Simulation summary

When RuAl2 [I4/mmm] (-1.5% biaxial strain in the (100) plane) is calculated with HSE06, the volume is 13.3 A^3/atom.

We ran PET-OMAD-S (machine-learned potential) on orthorhombic Hf7AlC2N2 [Pmm2] (-1.5% (001) biaxial strain) and found that its volume is 14.8 A^3/atom.